Simulation summary

Task: estimate the PBE0-D3(BJ) result for the gas-phase reaction Se(tBu)2 → Se(tBu) + tBu.
Answer: ΔH_diss(298 K) of the bond 221.1 kJ/mol and ΔS of reaction at T = 298 K and p = 1 bar 204 J/(mol K)

Q: What does transition-state theory on rev-vdW-DF2//r2SCAN+rVV10 give for the reaction BH* → B* + H* (decomposition of an adsorbed fragment; the group's H moves to a surface Si atom that is two bonds from its site) bridging the two atoms of one dimer (Si and Si) on otherwise uncovered silicon (001) surface with 2×1 periodicity (2.36 nm² cell) (remark: r2SCAN+rVV10 missed its lab check on barriers)?
A: The common logarithm of the reaction rate constant over the barrier (s⁻¹) at T = 400 °C is 1.3, the common logarithm of the reaction rate constant over the barrier (s⁻¹) at T = 600 °C is 4.0, the common logarithm of the reaction rate constant over the barrier (s⁻¹) at T = 800 °C is 5.7 and the common logarithm of the reaction rate constant over the barrier (s⁻¹) at T = 1000 °C is 6.9.